{"compound": "Y,Sc-codoped polar orthorhombic (Pca2_1) ZrO2 with Y on 3.12% and Sc on 3.12% of the cation sites and compensating vacancies on 1.56% of the O sites", "system": "zero pressure, one Zr30YScO63 SQS", "method": "HSE", "remark": "not checked against measurements", "ε∞ (mean)": 4.61}
{"compound": "hydroxylated monoclinic HfO2(-111), with 2.3 terminal OH and 2.3 bridging OH per nm²", "system": "reaction Mo(CO)6 → Mo(CO)5* + CO (neutral ligand's displacement), 1.31 nm² cell", "method": "HSE06-D3(BJ)//r²SCAN+rVV10", "remark": "not checked against measurements; the barrier may be largely the molecule's release from another site", "transition-state energy relative to the separated reactants [eV]": 0.20, "reverse barrier from the adsorbed products [eV]": 0.77}
{"compound": "the gas-phase reaction Al(CH3CH(CH2)CH3)2(iPr-amd) → Al(CH3CH(CH2)CH3)(iPr-amd) + CH3CH(CH2)CH3", "system": "iPr-amd: N,N'-diisopropylacetamidinate", "method": "rev-vdW-DF2//PBE0-D3(BJ)", "remark": "not checked against measurements", "reaction enthalpy at 298 K [kJ mol⁻¹]": 320.7}
{"compound": "an interstitial H2 molecule in amorphous In-Ga-Zn oxide (In:Ga:Zn = 3:1:2)", "system": "Fermi level at the conduction band minimum, against H2 gas", "method": "HSE", "remark": "a learned potential made the glass; not checked against measurements", "standard deviation of the formation energy of intact H2 over void-adjacent sites in charge state 0 [eV]": 0.17}
{"compound": "diamond cubic Si", "space_group": "Fd-3m", "system": "interstitial Hf, charge +1, spin 3/2, about Td symmetry, nucleus: Si with 4 Si at 2.35 to 2.36 Å, 6.1 Å from the atom with the most spin, mean of 24 alike", "method": "PBEsol on HSE06 geometries", "remark": "the isotropic part lacks core polarization", "Fermi-contact hyperfine coupling a for silicon-29 [MHz]": -2.26, "anisotropic ²⁹Si hyperfine constant b (A∥ = a + 2b) [MHz]": -0.33}
{"compound": "gas-phase reaction CH3Cl → CH2Cl + H", "method": "CCSD(T)//PBE0-D3(BJ)", "bond dissociation energy at 298 K (as an enthalpy) [kJ mol⁻¹]": 414.6}
{"compound": "the aqueous cleavage of the Ge-Ge bond of GeH(GeH3)F-GeH3 (a cluster model of germanium) by F⁻", "system": "3 further explicit waters, etchant at 1 mol/L, associative path", "method": "r²SCAN-D4/SMD//B3LYP-D4", "remark": "this method missed its lab check; ωB97M-V's barriers for Ge and SiGe are far above those from measured etch rates", "ΔG‡(25 °C, largest rise from reactants or any earlier minimum) [kJ mol⁻¹]": 118.7, "log10(k_Eyring/s⁻¹) per bond at 25 °C with 1 mol/L etchant": -8.0}
{"compound": "bare Ru(0001)", "system": "ordered monolayer of the thiol C4H10S (R-SH → RS* + ½ H2, R = butyl)", "method": "BEEF-vdW on rev-vdW-DF2 geometries", "remark": "not checked against measurements; a small difference, which magnifies errors", "ΔE_rxn per additional molecule for a coverage change from 3.97 to 4.54 nm⁻² (exothermic if negative) [eV]": -1.7, "ΔE_rxn per additional molecule for a coverage change from 4.54 to 5.29 nm⁻² (exothermic if negative) [eV]": -2.5}
{"compound": "In-Ga-O in the amorphous phase (In:Ga at. ratio 3:1)", "system": "Ga atom (neighbours O at 1.83, 1.89, 1.89 and 2.06 Å; nearest metal In at 2.96 Å; 1.69 Å from the defect) at an O vacancy (charge +1; the missing O was bonded to 3 In and 1 Ga; nearest metals Ga at 1.7 Å, In at 1.9 Å, In at 2.4 Å, In at 3.2 Å and Ga at 3.4 Å)", "method": "r²SCAN", "remark": "not checked against measurements; a learned potential made the glass; it may ionize in a larger cell; this method's Ga and In couplings were 30 to 70% too small in two measured radicals; the isotropic part lacks core polarization; this form is never the stable one in HSE06", "⁶⁹Ga Fermi-contact hyperfine constant [MHz]": 789, "smallest-magnitude ⁶⁹Ga A-tensor principal value [MHz]": 756, "principal value of A(⁶⁹Ga) with the second-largest magnitude [MHz]": 758, "⁶⁹Ga hyperfine principal value (largest in magnitude) [MHz]": 852}
{"compound": "cuprite Cu2O", "system": "V_O-H_i, charge +1, D2d but nearly Td symmetry, local vibrational mode: the 2nd highest of 2", "method": "RPBE at r²SCAN's lattice", "remark": "the H fills the vacancy", "harmonic frequency calculated in the 72-atom host supercell with one k-point [cm⁻¹]": 1294}
{"compound": "NiCl2(10-14)", "system": "reaction Ni* + 2 Cl* + PEt3(g) → Ni vacancy + NiCl2(PEt3)(g) at a top Ni atom (originally bonded to 5 Cl), 1.44 nm² cell", "method": "RPBE//r²SCAN+rVV10", "remark": "not checked against measurements; a structure isn't fully relaxed; another spin state is close in energy", "ΔE_overall per atom removed [eV]": -0.01}
{"compound": "Zn at the coincidence interface of Ru(0001) with β-Si3N4(0001)", "system": "substituting on the most open Ru site, one solute atom per 1.58 nm², matched at 25:3 surface cells, rotated by 30°, Si3N4 strained by 2.6% and 2.6%", "method": "r²SCAN", "remark": "not checked against measurements; an idealized interface, with no sites tried inside the Si3N4", "impurity segregation energy with respect to the substitutional position in bulk Ru (negative = attractive) [eV]": -1.09}
{"compound": "gas-phase dissociation BMeBr2 → BMeBr + Br", "method": "PBE0-D3(BJ)//ωB97X-D3(BJ)", "remark": "not checked against measurements", "bond dissociation energy (BDE) at 0 K [eV]": 4.35}
{"compound": "removal of NH2 from gaseous Zr(NH2)4 to leave Zr(NH2)3", "method": "B2GP-PLYP-D3(BJ)//ωB97X-D3(BJ)", "remark": "not checked against measurements", "bond dissociation energy (BDE) at 0 K [eV]": 4.26}
{"compound": "single Sc atom on freestanding GaS monolayer with one S vacancy in the top S layer", "method": "RPBE on r²SCAN+rVV10 geometries", "remark": "not checked against measurements; a trap on the path costs more to leave; from below, a trap on the path costs more to leave; leaving the opening costs more", "permeation barrier through the sheet from the upper side, relative to the adsorption site where the atom lands [eV]": 1.50, "Ea for penetration of the sheet from below, from the landing site [eV]": 0.83}
{"compound": "bare cubic TaN(100), distorted", "system": "HfI4 adsorbed, 1.54 nm² supercell", "method": "transition-state theory on rev-vdW-DF2//r²SCAN+rVV10", "remark": "not checked against measurements; a structure isn't fully relaxed; its electronic state is in doubt; the ideal slab's distortion is peculiar to this cell", "Arrhenius parameter Ea of molecular desorption at 250 °C [eV]": 3.92, "log10 k_des (k_des in s⁻¹) for desorption of the intact molecule at 150 °C": -27.9, "log10 k_des (k_des in s⁻¹) for desorption of the intact molecule at 250 °C": -18.9, "log10 k_des (k_des in s⁻¹) for desorption of the intact molecule at 350 °C": -12.9, "log10 k_des (k_des in s⁻¹) for desorption of the intact molecule at 450 °C": -8.5}